{"formula": "BaCaCuGaO3Se", "sg": "P4/nmm", "xc": "HSE06+D3", "average volume per atom [Å^3/atom]": 14.6}
{"formula": "Gd5Lu3O12", "sg": "No. 148", "xc": "DFT (r2SCAN)", "average volume per atom [Å^3/atom]": 15.0}
{"formula": "RhCuBe2", "sg": "No. 123", "xc": "DFT (r2SCAN)", "crystallographic density Dx [g/cc]": 7.52, "crystal binding energy relative to isolated atoms [eV atom⁻¹]": 4.66, "total DOS at the Fermi energy [per eV per atom]": 0.19}
{"formula": "Zn4GeTe5", "sg": "P3m1", "case": "interstitial H", "xc": "r²SCAN+rVV10, against HSE06's band edges", "deepest defect level measured from the nearest band edge [eV]": 0.62, "donor ionization energy [eV]": 0.99, "acceptor ionization energy [eV]": 0.62, "E_f(H_i⁺, EF = E_VBM) [eV]": 1.15}